We ran r2SCAN+rVV10 on the reaction SiH2Cl2(g) → SiHCl2* + H* (dissociative adsorption) at the two atoms of one dimer (bare Si and bare Si) on clean Si-terminated Ge(001)-(2×1) (2.56 nm² cell) (remark: not checked against measurements) and found that its adsorption energy before reaction (negative if bound) is -0.43 eV and its reaction energy (from the separated reactants to the product) is -2.40 eV.

We ran transition-state theory on optB88-vdW//r2SCAN+rVV10 on the reaction NH2* + Hhfac → hfac* + NH3 (Hhfac = hexafluoroacetylacetone (enol)) on amorphous Si3N4 with 4.3 NH2 and 4.3 NH per nm² (1.16 nm² cell, gas at 10 Pa) (remark: r2SCAN+rVV10 missed its lab check on sticking probabilities; a lower path may exist; its edge-sharing tetrahedra may be unusually reactive; one patch of a glass that a learned potential made; the slab has a lower form) and found that its Arrhenius activation energy of the reaction from the adsorbed state (250 °C) is 0.79 eV, its log10 of the rate constant of the reaction from the adsorbed state in s⁻¹ (250 °C) is 5.2, its log10 of the reverse rate constant in s⁻¹ (250 °C) is 4.5 and its log10 of the reaction probability per collision (250 °C) is -4.6.

When Cu (Fm-3m) (under a constant hydrostatic pressure of 8 GPa, in shear on (111) along [11-2], other stresses relaxed, stress and strain counted from the hydrostatic state) is calculated with r²SCAN, the true shear stress (at 1.4% shear strain) is 0.57 GPa, the true shear stress (at 3.5% shear strain) is 1.28 GPa, the true shear stress (at 7% shear strain) is 2.14 GPa, the true shear stress (at 10.5% shear strain) is 2.58 GPa, the true shear stress (at 11.4% shear strain) is 2.62 GPa and the true shear stress (at 12.2% shear strain) is 2.64 GPa.

We ran r2SCAN-D4//ωB97X-D3(BJ) on the gas-phase dissociative electron attachment e⁻ + TeCl(OEt) → TeCl⁻ + OEt (remark: not checked against measurements; a structure keeps a stray imaginary mode) and found that its thermochemical threshold energy at 0 K is -0.19 eV.

We ran ωB97M-V//ωB97X-D3(BJ) on gaseous IrO2H2 (name: dihydridodioxoiridium) and found that its O 2p share of the orbital emptied by vertical ionization is 57 %, its Ir 5d share of the orbital emptied by vertical ionization is 43 % and its root-mean-square radius of the orbital emptied by vertical ionization is 1.5 Å.

When an O vacancy close to the interface of polar 4H-SiC surfaces with nitrided SiO2 (3.0 Å into the amorphous SiO2 from interface 1, the Si face, (0001), of 4H-SiC against nitrided SiO2, at a site bonded to 2 Si) is calculated with HSE (remark: one site in one model; a metastable level; this method missed its lab check), the transition level above valence band of 4H-SiC (+1/0) is 0.45 eV, the transition level below conduction band of 4H-SiC (+1/0) is 2.69 eV, the transition level above valence band of amorphous SiO2 (+1/0) is 2.98 eV and the transition level below conduction band of amorphous SiO2 (+1/0) is 4.49 eV.

We ran B3LYP-D4/C-PCM on the transition state in the aqueous cleavage of the Al-O bond of Al(OH)2(H2O)-OSi(OH)3 (a cluster model of a silicate of Al) by acid hydrolysis with H3O⁺ (3 further explicit waters, etchant at 1 mol/L, hydrolysis; at this point: Al-O breaks) and found that its Al-O distance (bond to the leaving group) is 2.663 Å and its magnitude of the imaginary frequency is 75 cm-1.

We ran transition-state theory on rev-vdW-DF2//r2SCAN+rVV10 on the reaction O-H* + Ru(dmpd)2 → O-Ru(dmpd)* + Hdmpd (Ru(dmpd)2 = bis(2,4-dimethylpentadienyl)ruthenium) on OH-terminated amorphous TiO2 (4.1 OH nm⁻²) (1.46 nm² cell, gas at 10 Pa) (remark: not checked against measurements; one patch of a glass that a learned potential made) and found that its Arrhenius activation energy of desorption of the gaseous product (250 °C) is 1.67 eV and its log10 of the rate constant of desorption of the gaseous product in s⁻¹ (250 °C) is 5.0.